## monoclinic Sr3CaTi4O12 [Pm]
DFT (PBEsol) results
shear modulus: 83 GPa
Young's modulus: 212 GPa

## orthorhombic Ru4Al3Ge [Pmmm]
r2SCAN meta-GGA results
shear modulus: 117 GPa
Young's modulus: 301 GPa

## tetragonal Ti2NbAl5 [P4/mbm]
r2SCAN meta-GGA results
shear modulus: 89 GPa
Young's modulus: 216 GPa

## RbSc5S8 [C2/m]
r2SCAN meta-GGA results
shear modulus: 29 GPa
Young's modulus: 74 GPa

## monoclinic barium bromate [C2/c]
r2SCAN+rVV10 results
shear modulus: 19 GPa
Young's modulus: 45 GPa

## Rb4CuSi2O7 [P-1]
r2SCAN+U results
shear modulus: 17 GPa
Young's modulus: 45 GPa

## Y2O2(O2) [C2/m]
r2SCAN meta-GGA results
shear modulus: 48.5 GPa
Young's modulus: 131 GPa

## CoAs2O6 [P-31m]
r2SCAN+U+rVV10 results
shear modulus: 90 GPa
Young's modulus: 231 GPa

## Cu2SnSeS2 [Cmc21]
r2SCAN+rVV10 results
shear modulus: 27 GPa
Young's modulus: 72 GPa

## cubic Ni2Zn3Si [Fd-3m]
r2SCAN meta-GGA results
shear modulus: 72 GPa
Young's modulus: 186 GPa

## hexagonal Laves phase ScFe2 [P6_3/mmc]
r2SCAN meta-GGA results
shear modulus: 55 GPa
Young's modulus: 142 GPa

## tetragonal TlInSe2 [I4/mcm]
r2SCAN+rVV10 results
shear modulus: 16 GPa
Young's modulus: 42 GPa

## β-Li2SO4 [P21/c]
r2SCAN meta-GGA results
shear modulus: 18 GPa
Young's modulus: 48 GPa

## orthorhombic Ti5Ge4 [Pnma]
r2SCAN meta-GGA results
shear modulus: 86.3 GPa
Young's modulus: 214 GPa

## La3PN5 [P-1]
r2SCAN+rVV10 results
shear modulus: 38 GPa
Young's modulus: 103 GPa

## YPd2Al [P63/mmc]
r2SCAN meta-GGA results
shear modulus: 38.5 GPa
Young's modulus: 104 GPa

## tetragonal Pr3Re2N6 [I4/mmm]
r2SCAN meta-GGA results
shear modulus: 103 GPa
Young's modulus: 266 GPa

## orthorhombic BaNiGe2 [Cmcm]
r2SCAN meta-GGA results
shear modulus: 35 GPa
Young's modulus: 89 GPa

## rhombohedral cobalt titanium trioxide [R-3]
r2SCAN+U results
shear modulus: 77 GPa
Young's modulus: 204 GPa

## LaBi3S6 [P21/m]
r2SCAN+rVV10 results
shear modulus: 26 GPa
Young's modulus: 67 GPa

## cubic ordered Hg0.75Zn0.25S [P-43m]
r2SCAN+rVV10 results
shear modulus: 17 GPa
Young's modulus: 47 GPa

## antiperovskite La3InN
r2SCAN meta-GGA results
shear modulus: 45 GPa
Young's modulus: 112 GPa

## monoclinic Ba8Mn8O23 [Cm]
r2SCAN+U results
shear modulus: 52 GPa
Young's modulus: 132 GPa

## monoclinic Ra3SrN2F2 [Cm]
r2SCAN meta-GGA results
shear modulus: 19 GPa
Young's modulus: 50 GPa

## inverse spinel Zn2SnO4 [Imma]
r2SCAN meta-GGA results
shear modulus: 65 GPa
Young's modulus: 173 GPa